First-principles data

[RPBE-D3//r2SCAN+rVV10] YCp3 adsorbed on α-cristobalite SiO2(101) with 4.9 single silanols per nm², coverage 0.61 per nm², intact (remark: the same calculation in r2SCAN+rVV10 missed its lab check): energy of adsorption, negative when adsorption is favorable = -1.17 eV
[rev-vdW-DF2//r2SCAN+rVV10] Si2Cl6 precursor or reactant on an unpassivated monoclinic HfO2(-111) surface, molecular adsorption, coverage 0.76 nm⁻² (remark: not checked against measurements; at best metastable, as a reacted form is lower in r2SCAN+rVV10): energy of adsorption, negative when adsorption is favorable = -2.01 eV
[r2SCAN+rVV10] XeF2 on a β-Si3N4(0001) substrate with OH and NH areal densities of 6.0 and 6.0 nm⁻², respectively, molecular adsorption, coverage 0.67 nm⁻² (remark: not checked against measurements; the surface is metastable, as it has a lower form; at best metastable, as a reacted form is lower in r2SCAN+rVV10): energy of adsorption, negative when adsorption is favorable = -0.50 eV
[rev-vdW-DF2//r2SCAN+rVV10] Br2 adsorbed on hydroxylated monoclinic ZrO2(-111), with 4.5 bridging OH per nm², coverage 0.75 per nm², intact (remark: not checked against measurements; a bond of the surface opens): energy of adsorption, negative when adsorption is favorable = -0.80 eV
[rev-vdW-DF2//r2SCAN+rVV10] AlCl3 on Ge(111) whose top Ge atoms each carry one H, molecular adsorption, coverage 0.80 nm⁻² (remark: not checked against measurements; counts from the monomer, though the vapour can be largely dimers): energy of adsorption, negative when adsorption is favorable = -0.70 eV
[rev-vdW-DF2//r2SCAN+rVV10] GaCl3/Si(100)-(2×1) with OH and H on opposite ends of each dimer and every OH on the same side of the row, molecular adsorption, coverage 0.85 nm⁻² (remark: not checked against measurements; counts from the monomer, though the vapour can be largely dimers): energy of adsorption, negative when adsorption is favorable = -1.36 eV
[HSE06-D3//r2SCAN+rVV10] adsorbed CH4 on amorphous InGaZnO4 at an OH coverage of 6.9 groups per nm², molecular adsorption, coverage 0.86 nm⁻² (remark: not checked against measurements; one small patch, and a learned potential made the glass; the surface is metastable, as it has a lower form): energy of adsorption, negative when adsorption is favorable = -0.28 eV
[optB88-vdW//rev-vdW-DF2] SiH3Br adsorbed on the silicon-terminated (021) face of the C49 polymorph of TiSi2 (a axis shortest, b axis longest) (remark: the same calculation in rev-vdW-DF2 missed its lab check; some starts fell apart, so it may be short-lived): E_ad (negative = bound) = -0.34 eV, formation energy taking SiH4(g), HBr(g) and H2(g) as reference states = -1.10 eV
[rev-vdW-DF2] MoO2Br2 adsorbed on Mo(111) (remark: this method missed its lab check): E_ad (negative = bound) = -6.46 eV, formation energy relative to Mo(s), HBr(g), H2O(g) and H2(g) = -7.09 eV
[RPBE//rev-vdW-DF2] Ru(cymene)(tmm) adsorbed on Ru(0001) precovered with 10.1 H per nm², 1.59 nm² cell, cymene: p-cymene, tmm: trimethylenemethane (remark: the same calculation in rev-vdW-DF2 missed its lab check on clean surfaces; the search may have missed a lower arrangement of the layer): E_ad (negative = bound) = 1.52 eV, change in adsorption energy relative to the clean surface (positive = weaker binding) = 0.48 eV
[r2SCAN+rVV10//rev-vdW-DF2] HCHO–MoSi2(110) adsorption system (tetragonal substrate, molybdenum/silicon surface termination) (remark: the same calculation in rev-vdW-DF2 missed its lab check): E_ad (negative = bound) = -2.19 eV, formation energy taking CH4(g), H2O(g) and H2(g) as reference states = 0.42 eV
[vdW-DF2] Hf(OtBu)4 adsorbed on bare W(110), molecular adsorption, coverage 0.67 nm⁻² (remark: the same calculation in r2SCAN+rVV10 missed its lab check): energy of adsorption, negative when adsorption is favorable = -1.27 eV
[HSE06-D3//r2SCAN+rVV10] NH2/GaN(0001) with OH and H2O on the top-layer Ga atoms in a 3:1 ratio, molecular adsorption, coverage 0.95 nm⁻² (remark: not checked against measurements; the slab has an unscreened polarization field; the surface is metastable, as it has a lower form): energy of adsorption, negative when adsorption is favorable = -0.33 eV
[ωB97M-V//r2SCAN+rVV10] SiCl4 adsorbed on chlorinated α-Al2O3(0001), with 5.1 terminal Cl and 5.1 bridging OH per nm², molecular adsorption, coverage 0.73 nm⁻² (remark: not checked against measurements): energy of adsorption, negative when adsorption is favorable = -0.26 eV
[RPBE-D3//r2SCAN+rVV10] AlMe2(OiPr) adsorbed on Si0.5Ge0.5(100)-(2×1), with one Cl on each dimer atom, coverage 0.82 per nm², intact (remark: not checked against measurements; one random arrangement of the alloy; counts from the monomer, though the vapour can be largely dimers; at best metastable, as a reacted form is lower in r2SCAN+rVV10): energy of adsorption, negative when adsorption is favorable = -0.42 eV
[RPBE-D3//r2SCAN+rVV10] adsorbed H2 on hydroxylated anatase-TiO2(001), 4.7 terminal OH/nm², molecular adsorption, coverage 0.78 nm⁻² (remark: not checked against measurements; the real surface's reconstruction is left out): energy of adsorption, negative when adsorption is favorable = -0.11 eV